Simulation summary

PBE+D3(BJ) run on rhombohedral In4TeSe2S (space group R3m), neutral antisite S on the In sublattice (site 1 of 4), cell size N_atoms = 32 finished: average outward breathing displacement of the defect's nearest neighbours = 0.003 Å, largest host-atom relaxation distance = 0.701 Å
PBE run on rhombohedral TiAlC2 (space group R-3m) finished: cell length a = 3.076 Å, c lattice constant = 14.68 Å, crystallographic density D_x = 4.096 g/cc, mean nearest-neighbour distance = 2.154 Å, minimum interatomic distance = 2.151 Å
PBEsol run on anhydrite (CaSO4) (space group Cmcm), (001) facet, film 10.5 angstroms in thickness finished: E_vac − E_VBM = 7.16 eV
PBEsol run on tetragonal Si3CGe2 (space group I-4m2), Al substitutional on Si (next to 4 Ge), 16.7% Al substitution (remark: doubtful) finished: DOS near E_F (about ±0.4 eV) = 0.218 states/eV per atom
PBE run on In2Ga3P5 (space group Imm2), (100) surface, 6.0 Å film finished: surface formation energy = 0.69 J m⁻²
PBEsol run on WSeS, As substitutional on Se in a sheet, 14.3% As substitution (remark: doubtful) finished: electron work function = 5.39 eV
r²SCAN run on monoclinic SiGe (space group C2/c), neutral Si vacancy defect, cell size N_atoms = 32 finished: DOS near E_F (about ±0.4 eV) = 0.172 states/eV per atom
PBE run on Na4Au2SbAs (space group Amm2) finished: volume = 24.9 Å³/atom
LDA run on monoclinic Ag3Zn (010) (space group C2/m), film 5.7 angstroms in thickness finished: DOS near E_F (about ±0.2 eV) = 0.312 states/eV per atom
PBEsol run on tetragonal Bi2NbVO8 (space group I-4m2) finished: B_0 = 122 GPa
PBE run on hexagonal ZrMoN2 (11-20) (space group P-6m2), film 7.3 angstroms in thickness finished: electron work function = 3.80 eV
r²SCAN run on orthorhombic PtNiGeSi (010) (space group Pmc21), film 17.9 angstroms in thickness finished: electron work function = 4.69 eV
PBEsol run on rhombohedral AgTlSe2 (space group R3m) finished: cell length a = 4.335 Å, c lattice constant = 20.88 Å, crystallographic density D_x = 6.894 g/cc, mean nearest-neighbour distance = 2.598 Å, minimum interatomic distance = 2.555 Å
PBE run on In3GaSe2S2 (space group Pm) finished: cell length a = 5.089 Å, b lattice parameter = 4.005 Å, c lattice constant = 10.57 Å
PBEsol run on tetragonal Sr2CaPbO (space group P4/mmm) finished: E_f = -1.54 eV atom⁻¹
PBE run on P2-NaCoO2 (11-20), film 7.3 angstroms in thickness finished: surface formation energy = 1.49 J m⁻²